r2SCAN meta-GGA predicts that TiMo(100) (space group Pmmn) (4.4 Å thick) has an average nearest-neighbor distance ⟨d$_{NN}$⟩ of 2.522 angstrom, a separation of the film's two opposite outermost atomic planes of 2.433 angstrom and a closest atom–atom distance of 2.415 angstrom. DFT (PBEsol) gives ScFe$_{4}$As$_{2}$(100) (space group P4$_{2}$/mnm) (3.5 Å thick) an average nearest-neighbor distance ⟨d$_{NN}$⟩ of 2.307 angstrom, a separation of the film's two opposite outermost atomic planes of 2.714 angstrom and a closest atom–atom distance of 2.183 angstrom. r2SCAN meta-GGA predicts that Pt$_{8}$Ag(10-10) (space group P-31m) (8.3 Å thick) has an average nearest-neighbor distance ⟨d$_{NN}$⟩ of 2.683 angstrom, a separation of the film's two opposite outermost atomic planes of 6.851 angstrom and a closest atom–atom distance of 2.655 angstrom. r2SCAN meta-GGA gives Pt$_{5}$NiGe$_{4}$(010) (space group Amm2) (5.2 Å thick) an average nearest-neighbor distance ⟨d$_{NN}$⟩ of 2.445 angstrom, a separation of the film's two opposite outermost atomic planes of 3.412 angstrom and a closest atom–atom distance of 2.359 angstrom. DFT (PBEsol) gives the (11-20) surface of FeCo5Pd (space group R3m) (3.8 Å film) an average nearest-neighbor distance ⟨d$_{NN}$⟩ of 2.329 angstrom, a separation of the film's two opposite outermost atomic planes of 2.811 angstrom and a closest atom–atom distance of 2.189 angstrom. DFT (PBEsol) predicts that GdCr$_{2}$Si$_{2}$(100) (space group I4/mmm) (5.7 Å thick) (remark: doubtful) has an average nearest-neighbor distance ⟨d$_{NN}$⟩ of 2.484 angstrom, a separation of the film's two opposite outermost atomic planes of 3.932 angstrom and a closest atom–atom distance of 2.320 angstrom. HSE06 hybrid DFT gives K$_{2}$LiInAs$_{2}$(110) (space group Cmce) (4.9 Å thick) an average nearest-neighbor distance ⟨d$_{NN}$⟩ of 2.818 angstrom, a separation of the film's two opposite outermost atomic planes of 4.270 angstrom and a closest atom–atom distance of 2.492 angstrom. r2SCAN meta-GGA gives the (100) surface of V5Ge (space group Cmmm) (8.2 Å film) an average nearest-neighbor distance ⟨d$_{NN}$⟩ of 2.506 angstrom, a separation of the film's two opposite outermost atomic planes of 6.222 angstrom and a closest atom–atom distance of 2.480 angstrom. r2SCAN meta-GGA gives Co$_{2}$Pd$_{2}$Ni$_{3}$(11-20) (space group R3m) (3.9 Å thick) an average nearest-neighbor distance ⟨d$_{NN}$⟩ of 2.367 angstrom, a separation of the film's two opposite outermost atomic planes of 2.842 angstrom and a closest atom–atom distance of 2.159 angstrom. r2SCAN meta-GGA predicts that Sb$_{4}$Te$_{3}$(11-20) (space group R-3m) (4.3 Å thick) has an average nearest-neighbor distance ⟨d$_{NN}$⟩ of 2.859 angstrom, a separation of the film's two opposite outermost atomic planes of 2.389 angstrom and a closest atom–atom distance of 2.806 angstrom. r2SCAN meta-GGA predicts that FeAl(001) (space group Imma) (4.1 Å thick) has an average nearest-neighbor distance ⟨d$_{NN}$⟩ of 2.461 angstrom, a separation of the film's two opposite outermost atomic planes of 2.245 angstrom and a closest atom–atom distance of 2.365 angstrom. r2SCAN meta-GGA predicts that the (110) surface of RuIr4 (space group I4/m) (17.1 Å film) has an average nearest-neighbor distance ⟨d$_{NN}$⟩ of 2.643 angstrom, a separation of the film's two opposite outermost atomic planes of 15.93 angstrom and a closest atom–atom distance of 2.564 angstrom. DFT (PBEsol) gives Cs$_{2}$MnSnTe$_{4}$(001) (space group Fddd) (19.0 Å thick) an average nearest-neighbor distance ⟨d$_{NN}$⟩ of 3.013 angstrom, a separation of the film's two opposite outermost atomic planes of 15.85 angstrom and a closest atom–atom distance of 2.717 angstrom. r²SCAN+D3(BJ) predicts that an ultrathin sheet of ZrTe$_{2}$ (space group R-3m) (N = 4 layers) has an average nearest-neighbor distance ⟨d$_{NN}$⟩ of 2.904 angstrom, a vertical height h between the lowest and highest atoms of 24.48 angstrom and an average spacing between adjacent layers of 6.977 angstrom. r2SCAN meta-GGA gives BaZn(110) (space group Pm-3m) (16.9 Å thick) an average nearest-neighbor distance ⟨d$_{NN}$⟩ of 3.399 angstrom, a separation of the film's two opposite outermost atomic planes of 14.52 angstrom and a closest atom–atom distance of 3.338 angstrom. HSE06 hybrid DFT gives CsAcS$_{2}$(11-20) (space group R3m) (4.4 Å thick) an average nearest-neighbor distance ⟨d$_{NN}$⟩ of 2.933 angstrom, a separation of the film's two opposite outermost atomic planes of 2.835 angstrom and a closest atom–atom distance of 2.789 angstrom. r2SCAN meta-GGA predicts that CaRu$_{2}$Ga$_{3}$(110) (space group Cmcm) (18.1 Å thick) has an average nearest-neighbor distance ⟨d$_{NN}$⟩ of 2.552 angstrom, a separation of the film's two opposite outermost atomic planes of 17.90 angstrom and a closest atom–atom distance of 2.443 angstrom. DFT (PBEsol) gives Mn$_{3}$Ge(10-11) (space group P6$_{3}$/mmc) (12.0 Å thick) (remark: doubtful) an average nearest-neighbor distance ⟨d$_{NN}$⟩ of 2.446 angstrom, a separation of the film's two opposite outermost atomic planes of 11.21 angstrom and a closest atom–atom distance of 2.373 angstrom. r²SCAN+D3(BJ) predicts that a sheet of Bi2Sb3GaTe9 (space group Cm) (1 layer) has an average nearest-neighbor distance ⟨d$_{NN}$⟩ of 2.939 angstrom, a vertical height h between the lowest and highest atoms of 7.533 angstrom, a unit-cell edge length a of 4.229 angstrom and a b of 22.36 angstrom. DFT (PBEsol) gives a film, in (001) orientation, of MgRuO$_{4}$ (around 10 Å in thickness, indices relative to the ordered structure's axes, outermost O exchanged for Se) an average nearest-neighbor distance ⟨d$_{NN}$⟩ of 1.970 angstrom, a vertical height h between the lowest and highest atoms of 10.92 angstrom and a substituent–host nearest-neighbor distance in the film of 2.362 angstrom. r2SCAN meta-GGA gives the (001) RbSrCl₃ surface (space group Pnma) (film thickness 11.4 Å) an average nearest-neighbor distance ⟨d$_{NN}$⟩ of 2.926 angstrom, a separation of the film's two opposite outermost atomic planes of 10.07 angstrom and a closest atom–atom distance of 2.775 angstrom. DFT (PBEsol) predicts that the (001) facet of westerveldite (FeAs) (8.9 Å thick) (remark: not the ground state; doubtful) has an average nearest-neighbor distance ⟨d$_{NN}$⟩ of 2.318 angstrom, a separation of the film's two opposite outermost atomic planes of 8.263 angstrom and a closest atom–atom distance of 2.262 angstrom. r2SCAN meta-GGA gives Zr$_{6}$C$_{2}$N(110) (space group P4$_{2}$/mnm) (7.7 Å thick) an average nearest-neighbor distance ⟨d$_{NN}$⟩ of 2.250 angstrom, a separation of the film's two opposite outermost atomic planes of 6.742 angstrom and a closest atom–atom distance of 2.188 angstrom. r2SCAN meta-GGA predicts that CaIr$_{2}$Sn$_{2}$(110) (space group P4/nmm) (6.5 Å thick) has an average nearest-neighbor distance ⟨d$_{NN}$⟩ of 2.679 angstrom, a separation of the film's two opposite outermost atomic planes of 4.858 angstrom and a closest atom–atom distance of 2.559 angstrom.